Simulation summary

the gas-phase dissociation tBu⁺ → Me2C=CH2 + H⁺ (parent molecule: tert-butyl radical) was studied in ωB97M-V//ωB97X-D3(BJ) (remark: not checked against measurements), where its dissociation energy at 0 K equals 8.36 eV. gas-phase elimination of atomic chlorine from WH2Cl2⁺ yielding WH2Cl⁺ was studied in ωB97M-V//ωB97X-D3(BJ) (remark: not checked against measurements), where its dissociation energy at 0 K equals 4.65 eV. Within ωB97M-V//ωB97X-D3(BJ), the gas-phase dissociation Sb(SiMe3)⁺ (rearranged) → Sb + SiMe3⁺ (remark: not checked against measurements) is found to have a dissociation energy at 0 K of 0.84 eV. Within ωB97M-V//ωB97X-D3(BJ), the gas-phase dissociation Ga(CH2Ph)Cl2⁺ → Ga(CH2Ph)Cl + Cl⁺ (remark: not checked against measurements) is found to have a dissociation energy at 0 K of 8.84 eV. Within ωB97M-V//ωB97X-D3(BJ), the reaction SiF2ClBr⁺(g) → SiF2Br(g) + Cl⁺(g) (remark: not checked against measurements) is found to have a dissociation energy at 0 K of 6.64 eV. the reaction GeCl3(NC4H8)⁺(g) → GeCl2(NC4H8)(g) + Cl⁺(g) (ligand: pyrrolidino) was studied in ωB97M-V//ωB97X-D3(BJ) (remark: not checked against measurements), where its dissociation energy at 0 K equals 8.64 eV. Within ωB97M-V//ωB97X-D3(BJ), the gas-phase dissociation ZrClBr⁺ → ZrBr⁺ + Cl (remark: not checked against measurements) is found to have a dissociation energy at 0 K of 4.67 eV. Within ωB97M-V//ωB97X-D3(BJ), the gas-phase dissociation AcOtBu⁻ (in loosely held pieces) → (CH3)3COC(O)CH2 + H⁻ (parent molecule: tert-butyl acetate) (remark: not checked against measurements; the ion is at best metastable) is found to have a dissociation energy at 0 K of 3.21 eV. the gas-phase dissociation AlH(NHtBu)⁺ → AlH + NHtBu⁺ (rearranged) was studied in ωB97M-V//ωB97X-D3(BJ) (remark: not checked against measurements), where its dissociation energy at 0 K equals 1.51 eV. Within ωB97M-V//ωB97X-D3(BJ), the gas-phase dissociation SiMe2F2⁺ → SiMe2F + F⁺ (remark: not checked against measurements) is found to have a dissociation energy at 0 K of 13.93 eV. Within ωB97M-V//ωB97X-D3(BJ), the gas-phase dissociation SnH2(PMe3)⁺ → SnH(PMe3)⁺ + H (remark: not checked against measurements) is found to have a dissociation energy at 0 K of 1.79 eV. gas-phase bond cleavage in HfCl4(OH2)⁻ yielding HfCl3(OH2) + Cl⁻ was studied in ωB97M-V//ωB97X-D3(BJ) (remark: not checked against measurements), where its dissociation energy at 0 K equals 2.51 eV. the fragmentation of gas-phase RuO2(OH)⁺ to OH⁺ and neutral RuO2 was studied in ωB97M-V//ωB97X-D3(BJ) (remark: not checked against measurements), where its dissociation energy at 0 K equals 5.85 eV. Within ωB97M-V//ωB97X-D3(BJ), the gas-phase dissociation ClF⁻ → Cl⁻ + F (remark: not checked against measurements) is found to have a dissociation energy at 0 K of 1.42 eV. Within ωB97M-V//ωB97X-D3(BJ), the gas-phase dissociation BFI2⁻ → BFI⁻ + I (remark: not checked against measurements) is found to have a dissociation energy at 0 K of 2.07 eV. Within ωB97M-V//ωB97X-D3(BJ), removal of a neutral OH fragment from GeCl(OH)2⁺ in vacuum to leave GeCl(OH)⁺ (remark: not checked against measurements) is found to have a dissociation energy at 0 K of 4.02 eV.